First-principles data

Crystal, Theory, Remark, Calculated band gap including tail states [eV]
amorphous Si51.5Al40.5Y8 oxynitride with 22% N, DFT-HSE06, a learned potential made the glass, 4.60
amorphous 58.2MgO·24.8Al2O3·17Ta2O5, DFT-HSE06, a learned potential made the glass, 4.91
amorphous La45Al40.5Si14.5 oxide, DFT-HSE06, a learned potential made the glass, 5.28
amorphous 32.8Al2O3·29.1Y2O3·26.7SiO2·11.3TiO2, DFT-HSE06, a learned potential made the glass, 5.00
amorphous 58.2SiO2·21.3Y2O3·20.6Al2O3, DFT-HSE06, a learned potential made the glass, 5.58
amorphous 30.7Al2O3·27.2La2O3·17.5Ta2O5·24.6SiO2, DFT-r2SCAN, a learned potential made the glass, 4.18
"a-Si-Mg-Ta-Al-O-N (cation ratio Si:Mg:Ta:Al = 35:29:24:12, N/(N+O) = 0.4)", DFT-HSE06, a learned potential made the glass, 3.70
amorphous 43.9Al2O3·31.6La2O3·24.6SiO2, DFT-HSE06, a learned potential made the glass, 5.52
amorphous Al44La36Si20 oxide, DFT-HSE06, a learned potential made the glass, 5.44
amorphous 26.7Al2O3·48.2SiO2·19.8MgO·5.3Y2O3, DFT-HSE06, a learned potential made the glass, 5.45
amorphous Ta37Al35La28 oxide, DFT-r2SCAN, a learned potential made the glass, 3.96
amorphous 89.5SiO2·5.3Al2O3·5.3MgO, DFT-HSE06, a learned potential made the glass, 6.03